Simulation summary

r²SCAN run on YbPdCu4 [F-43m, no. 216] finished: density of states at the Fermi energy = 0.46 per eV per atom
r²SCAN run on Ba2SrMg9 [R-3m, no. 166] finished: density of states at the Fermi energy = 0.74 per eV per atom
r²SCAN run on Ti6IrAu [Pm-3, no. 200] finished: density of states at the Fermi energy = 0.73 per eV per atom
r²SCAN run on LaYCo17 [R3m, no. 160] finished: density of states at the Fermi energy = 0.91 per eV per atom
r²SCAN run on TiNi5Sb [P4/mmm] finished: density of states at the Fermi energy = 0.64 per eV per atom
r²SCAN run on PtCuGa [P3m1, no. 156] finished: density of states at the Fermi energy = 0.26 per eV per atom
r2SCAN+rVV10 run on Ac2Rh2I [P-6m2, no. 187] finished: density of states at the Fermi energy = 0.60 per eV per atom
r²SCAN run on Hf5In3B [P63/mcm, no. 193] finished: density of states at the Fermi energy = 0.48 per eV per atom
r2SCAN+rVV10 run on La6CP2Se3 [C2/m] finished: density of states at the Fermi energy = 0.35 per eV per atom
r2SCAN+rVV10 run on AgMnSnTe3 [P21/m, no. 11] finished: density of states at the Fermi energy = 0.25 per eV per atom
r²SCAN run on La12SnSi6 [Im-3, no. 204] finished: density of states at the Fermi energy = 0.59 per eV per atom
r²SCAN run on Y5Ru2Sn [I4/mcm, no. 140] finished: density of states at the Fermi energy = 0.77 per eV per atom
r2SCAN+rVV10 run on C (carbon) [R-3m, no. 166] finished: density of states at the Fermi energy = 0.011 per eV per atom
r²SCAN run on Mg2Pd2Al [C2/c] finished: density of states at the Fermi energy = 0.28 per eV per atom
r²SCAN run on VRh4Pt [Cmmm, no. 65] finished: density of states at the Fermi energy = 0.70 per eV per atom
r²SCAN run on VIr2Zn2 [Cmmm, no. 65] finished: density of states at the Fermi energy = 0.51 per eV per atom
r²SCAN run on SrPtAuIn [R3m, no. 160] finished: density of states at the Fermi energy = 0.43 per eV per atom
r²SCAN run on HfCu2Ga3 [Cmmm] finished: density of states at the Fermi energy = 0.31 per eV per atom
r²SCAN run on Ba5Ga5Sn [P-6m2] finished: density of states at the Fermi energy = 0.45 per eV per atom
r²SCAN run on Ta3Cr8Ga [P3m1, no. 156] finished: density of states at the Fermi energy = 0.51 per eV per atom
r²SCAN run on Ti2Ni2Ga [P42/mnm, no. 136] finished: density of states at the Fermi energy = 0.68 per eV per atom
r²SCAN run on MgZr3Zn4 [I4/mmm, no. 139] finished: density of states at the Fermi energy = 0.34 per eV per atom
r²SCAN run on ZrVCo [Amm2, no. 38] finished: density of states at the Fermi energy = 0.79 per eV per atom
r²SCAN run on CaLaGa3 [Cmcm, no. 63] finished: density of states at the Fermi energy = 0.51 per eV per atom